First-principles data

1. magnesium ditantalate (MgTa2O6) (P321), holes: r2SCAN + SOC Seebeck coefficient at 600 K (doping 1e+18 per cm³) 836 μV/K, Seebeck coefficient at 600 K (doping 1e+19 per cm³) 637 μV/K, Seebeck coefficient at 600 K (doping 1e+20 per cm³) 439 μV/K, Seebeck coefficient at 600 K (doping 1e+21 per cm³) 240 μV/K
2. SrCl2·6H2O (P321), holes: r2SCAN + SOC Seebeck coefficient at 600 K (doping 1e+18 per cm³) 762 μV/K, Seebeck coefficient at 600 K (doping 1e+19 per cm³) 564 μV/K, Seebeck coefficient at 600 K (doping 1e+20 per cm³) 366 μV/K, Seebeck coefficient at 600 K (doping 1e+21 per cm³) 170 μV/K
3. HgZn2Te3 (Cc), holes: r2SCAN + SOC (remark: The undoped crystal's own electrons and holes change the coefficient by 10 μV/K or more up to 10¹⁸ per cm³ at 900 K, and the second set's often at heavier doping and lower temperature too. Those values hang on the gap, and on giving electrons and holes the same relaxation time. r2SCAN usually makes a gap too narrow. HSE06 gives these bands a gap of 1.14 eV) Seebeck coefficient at 600 K (doping 1e+18 per cm³) 542 μV/K, Seebeck coefficient at 600 K (doping 1e+19 per cm³) 346 μV/K, Seebeck coefficient at 600 K (doping 1e+20 per cm³) 165 μV/K, Seebeck coefficient at 600 K (doping 1e+21 per cm³) 53 μV/K
4. paralaurionite (lead chloride hydroxide), electrons: r2SCAN + SOC Seebeck coefficient at 600 K (doping 1e+18 per cm³) -565 μV/K, Seebeck coefficient at 600 K (doping 1e+19 per cm³) -368 μV/K, Seebeck coefficient at 600 K (doping 1e+20 per cm³) -178 μV/K, Seebeck coefficient at 600 K (doping 1e+21 per cm³) -41 μV/K